Compound & Method & Remark & Result \\
\hline
[1-100] symmetric tilt grain boundary with (11-28) boundary plane in hcp Ru & RPBE & the same calculation in r2SCAN missed its lab check & GBE (grain boundary energy) 1.935 J/m2 \\
Σ27 (552)[1-10] symmetric tilt grain boundary in fcc Rh & RPBE & the same calculation in r2SCAN missed its lab check & GBE (grain boundary energy) 1.216 J/m2 \\
Σ61 (650)[001] symmetric tilt grain boundary in fcc Cu & PBEsol & the same calculation in r2SCAN missed its lab check; a lower structure may exist; may depend on the cell's size & GBE (grain boundary energy) 0.527 J/m2 \\
diamond-cubic Ge Σ3 (55-7)/(-1-13)[1-10] ATGB & HSE06 & not checked against measurements; a lower structure may exist; may depend on the cell's size & GBE (grain boundary energy) 0.492 J/m2 \\
CsCl-type NiAl with a Σ3 (44-5)/(-2-27)[1-10] asymmetric tilt grain boundary & RPBE & not checked against measurements & GBE (grain boundary energy) 0.476 J/m2 \\
(31-43) twin grain boundary in WC-structure TaN & RPBE & not checked against measurements; a lower structure may exist & GBE (grain boundary energy) 2.972 J/m2 \\
the Σ9 (221)[1-10] symmetric tilt grain boundary in rock-salt TaC & r2SCAN & not checked against measurements & grain boundary energy (γ$_{gb}$) 2.394 J/m2; V$_{xs}$/A 0.29 Å \\
[1-100] symmetric tilt grain boundary with (11-26) boundary plane in hcp Os & RPBE & the same calculation in r2SCAN missed its lab check & GBE (grain boundary energy) 2.203 J/m2 \\
Σ67 (337)[1-10] symmetric tilt grain boundary in fcc Ir & r2SCAN & this method missed its lab check & grain boundary energy (γ$_{gb}$) 1.389 J/m2; V$_{xs}$/A 0.25 Å \\
Σ37 (743)[-111] symmetric tilt grain boundary in CsCl-type RuAl & PBEsol & not checked against measurements; may depend on the cell's size & GBE (grain boundary energy) 1.335 J/m2 \\
the Σ11 (332)[1-10] symmetric tilt grain boundary in diamond-cubic Si & PBEsol & not checked against measurements; may depend on the cell's size & GBE (grain boundary energy) 0.367 J/m2 \\
Σ3 (110) twist grain boundary in fcc Ag & PBEsol & the same calculation in r2SCAN missed its lab check; a lower structure may exist & GBE (grain boundary energy) 0.561 J/m2 \\